Compound  Space group  Functional  Result  measured
rhombohedral Al₂Se₃  R3m  r²SCAN+rVV10  density 4.20 g/cm³; cohesive energy 4.09 eV/atom  Al2Se3 (phase not stated): cohesive energy 3.93 eV per atom (heats of formation); Al2Se3 (α): density 3.91 g/cm³
trigonal CuAl₂SbO₆  P3  r²SCAN+rVV10  density 5.57 g/cm³; energy above competing phases 76 meV/atom; cohesive energy 5.44 eV/atom  -